Calculated properties

## Ti2CuAl [Pmmm], neutral Cu vacancy, 32-atom cell, from the pure elements
PET-OMat-S (machine-learned potential) results
E_form: 1.82 eV

## GaIn2Sb3 [No. 156], neutral vacancy on the In sublattice (VIn) (site 1 of 2), 24-atom cell, from the pure elements
r²SCAN results
E_form: 2.70 eV